Task: estimate the LDA result for a (001) superlattice of perovskite SrTiO3 and LaAlO3 (2 and 2 cation planes in turn, stress-free) (remark: not checked against measurements).
Answer: energy of formation from the perovskites, 0.5 SrTiO$_3$ + 0.5 LaAlO$_3$ 34.6 meV per formula unit